crystal & system & method & remark & result \\
\hline
restructured, hydroxylated tetragonal-phase SrTiO$_{3}$(001) slab, SrO-terminated, with OH bridging pairs of Sr and lattice OH, 1.7 OH per square nanometre swapped for Br & 1.21 nm² cell & r2SCAN+rVV10 & from a provisional projection & average Sr-O back-bond ICOHP before surface modification (bonds that stay intact, surface Sr that receives 1 added Br) -0.72 eV; final-state average ICOHP of the unbroken back bonds to O of surface Sr atoms having 1 added Br neighbors -0.73 eV \\
initially clean, siloxane-terminated α-quartz SiO$_{2}$(0001) with 4.9 O/nm² replaced by Cl (2 Cl per O) & 1.44 nm² cell & r2SCAN+rVV10 & a rebuilt layer, which a real surface needn't reach; from a provisional projection & pre-modification ⟨ICOHP(Si–O)⟩ over unbroken backbonds of outward-displaced surface Si coordinated by 2 added Cl -9.17 eV; average ICOHP of the intact Si–O back bonds after modification for a lifted surface Si atom bonded to 2 added Cl -8.58 eV \\